Simulation summary

PBEsol gives Ge1 Ru4 Si3(110) surface (P4/mmm, tetragonal) (t_film = 8.3 Å) a mean density of states in a window of roughly ±0.2 eV centred on E_F of 0.438 states/eV per atom.

PET-OMat-S (machine-learned potential) predicts that TaW2Mo (F-43m) has a v_L (polycrystal) of 4.963 km/s, a polycrystalline shear wave velocity of 2.547 km/s and a Debye temperature derived from elastic moduli of 333.9 K.

SevenNet-0 (machine-learned potential) gives CsRu2AsP (Cmcm) a polycrystalline shear wave velocity of 1.692 km/s and a Debye temperature derived from elastic moduli of 195.5 K.

PBEsol predicts that BaCuAs (P213) has a formation energy of -0.72 eV per atom.